Simulation summary

[LC-ωPBE-D3(BJ)/SMD//B3LYP-D4 with no outer waters and a literature proton hydration energy] the aqueous equilibrium [Ru(OH)4(H2O)2] + HSO4⁻ + H⁺ ⇌ [RuO(SO4)(H2O)4] + H2O, ligand, in any protonation state: sulfate (remark: not checked against measurements, and ωB97M-V/SMD's mean absolute error on binding constants is 9.3 log units): decadic logarithm of Keq at 25 °C = 9.2
[DFT-PBEsol] hydroxyl-covered monoclinic HfO2(001) with 7.6 bridged OH groups per nm², band of the antisymmetric Hf-O stretch of OH bonded to two Hf (3 modes per cell) at the reacting site after the step O-H* + HfCl4 → O-HfCl3* + HCl, 1.1 nm² supercell (remark: not checked against measurements; the product may have lower forms; less sure, as it couples to atoms that were held): surface-normal component of the infrared intensity per cell = 7.2 km/mol
[rev-vdW-DF2] clean GaN(10-10) surface, ordered monolayer of the carboxylic acid C9H18O2 (R-COOH → RCOO* + H*, R = octyl, H* on a surface anion), surface density 2.43 molecules per nm², 2 in each cell: number of gauche torsions along the tails, Ng = 0 per cell, average number of bonds between adsorbate and surface, Nb = 2 per molecule, average O–Ga bond length (molecule–surface) = 1.99 Å
[RPBE] clean Nb(110) surface with adsorbed methanol, coverage 0.81 per nm², reacted: split into CH3O (on Nb) and H (on Nb), 1 O-H bond opened (remark: the same calculation in r2SCAN+rVV10 missed its lab check; other products may be lower): reactive adsorption energy from the gas (negative if exothermic) = -1.83 eV